r²SCAN predicts that La3As2O7Br (space group P42/mnm, #136) has a bulk modulus of 61.9 GPa.

r²SCAN+rVV10 shifted to the HSE06 gap gives CsKGeS3 (space group C2/m, #12) a direct absorption onset at α = 1 μm⁻¹ of 3.68 eV, a calculated absorption onset energy minus bandgap of 0.33 eV, a direct absorption onset at α = 10 μm⁻¹ of 4.33 eV, a direct optical absorption coefficient α at λ = 589 nm of 0.00 per μm and an ideal solar cell efficiency for a 0.5 μm thick absorber with direct absorption only of 0.5 %.

r²SCAN predicts that Fe2CoNi9 (space group P4/mmm, #123) has an elastic shear modulus of 98.5 GPa, a Young's modulus E of 256 GPa, a Poisson's coefficient ν of 0.30, a density of 8.97 g cm⁻³, a bulk modulus of 211 GPa and a universal anisotropy index A^U of 1.2.

r²SCAN gives LiBa3OsO6 (space group R-3c, #167) an energy separation to the next valence band of the same spin of 0.00 eV.

r²SCAN predicts that Zr5Si (space group Cmmm, #65) has an ε″ (interband, 0.5 eV) of 70, an ε″ (interband, 0.75 eV) of 53, an ε″ (interband, 1 eV) of 40, an ε″ (interband, 1.25 eV) of 34, an ε″ (interband, 1.5 eV) of 30 and an ε″ (interband, 2 eV) of 25.

r²SCAN predicts that Y3Au7Sn3 (space group P63/m, #176) has an average QTAIM atomic volume of Y of 15.2 Å³, an average QTAIM atomic volume of Au of 23.4 Å³ and an average QTAIM atomic volume of Sn of 22.4 Å³.

r²SCAN predicts that NaGdP4O12 (space group P21/c, #14) has an average volume per atom of 12.8 Å^3/atom.

r²SCAN predicts that BaScPt2Zn (space group I-4m2, #119) has an absorption cross section per particle volume (C_abs/V) for a small sphere immersed in water, 400 to 700 nm of 19 μm²/μm³ and an absorption cross section per particle volume (C_abs/V) for a small sphere immersed in water, 700 to 1350 nm of 6.9 μm²/μm³.